Computed values

formula & symmetry & method & remark & result \\
\hline
BaCl6Pu & #148 & HSE06 & - & calculated energy band gap 2.82 eV \\
La5Sn2C2 & Pbam & r2SCAN & metallic, and in good metals electrons carry most of the heat & bulk-to-shear modulus ratio 2.11; speed of sound (longitudinal) 3.72 km s⁻¹; shear sound velocity 2.00 km s⁻¹; average speed of sound 2.24 km s⁻¹; Debye characteristic temperature 218 K; κ_L,min 0.46 W/mK \\
B2NiO6Tl & #148 & r2SCAN+U & - & B–O nearest-neighbor distance 1.37 Å; Ni–O nearest-neighbor distance 1.98 Å; Tl–O nearest-neighbor distance 2.27 Å \\
Cs2LaO12U3 & #166 & HSE06 & - & calculated energy gap for one spin direction 3.88 eV \\